Simulation summary

compound & symmetry & system & theory & result \\
\hline
Ca2ScPt7P3 & I-4m2, no. 119 & - & r2SCAN & average volume per atom 17 Å³ per atom \\
SrGaP2O8 & C2/m, no. 12 & - & r2SCAN & reflectance at 589 nm 2.743 %; refractive index at 589 nm 1.324; imaginary part of the refractive index at 589 nm 0.210; refractive index at 193 nm 1.778; imaginary part of the refractive index at 193 nm 0.002 \\
Sc6RuTe2 & P-62m, no. 189 & under uniaxial strain of -0.75% in the [1-100] direction & r2SCAN & mean ε_trans 0.600 % \\
ordered Ag2Si0.5Ge0.5S3 & P1, no. 1 & - & evGW0@r2SCAN & theoretical electronic band gap 2.1 eV \\
TaAs2 & C2/m & +2% biaxial strain in the (001) plane & PBEsol & average volume per atom 18 Å³ per atom \\
TiPdNi4 & F-43m & +2.4% uniaxial strain along [001] & PET-OMat-S (machine-learned potential) & average volume per atom 12 Å³ per atom \\
BaCuCrAs2 & I-4m2 & spins up-up-down & PBEsol & magnetization M 0.1 μB/atom \\
η-AuSn4 & Ccce & - & LDA & average DOS within approximately ±0.2 eV of the Fermi level 0.445 states/eV per atom \\